Calculated properties

## rhombohedral TlBiS2 in R-3m, #166, +1.5% biaxial strain in the (0001) plane
r2SCAN results
remark: without LO-TO splitting
highest-frequency Γ mode without LO–TO splitting: 236 cm^-1

## tetragonal Pb2NbTiO6 in P4/mmm, #123
SevenNet-l3i5 (machine-learned potential) results
remark: without LO-TO splitting
highest-frequency Γ mode without LO–TO splitting: 547 cm^-1

## ZrSnS4 in P2/m, -2% uniaxial strain along [001]
PET-OMAD-S+D3(BJ) (machine-learned potential) results
remark: without LO-TO splitting
highest-frequency Γ mode without LO–TO splitting: 345 cm^-1

## hcp Cu in P63/mmc, #194
PBE results
remark: without LO-TO splitting
highest-frequency Γ mode without LO–TO splitting: 240 cm^-1